DFT results

OH-terminated α-cristobalite SiO2(101) bearing 4.9 single Si–OH groups per square nanometer, O atom (bonded to C and Ti; one of 4 alike) of intact adsorbed Ti(OEt)4, θ = 0.61 nm⁻² by r2SCAN+rVV10 -> interatomic distance between bonded O and C atoms 1.41 Å, interatomic distance between bonded O and Ti atoms 1.79 Å, height h above the top non-H atom of the adsorbate-free slab 2.8 Å